{"compound": "SnHg₂Zn₂Te₅ (tin mercury zinc telluride)", "space_group": "R3m", "method": "r²SCAN", "hole mass (harmonic mean over directions) [m_e]": 0.197}
{"compound": "SnPb₃Se₃S", "space_group": "Cm", "method": "r²SCAN", "remark": "doubtful: the cells may differ in a second way, such as a distortion that only some of them made, so their differences needn't come from the stated change", "hole mass (harmonic mean over directions) [m_e]": 0.130}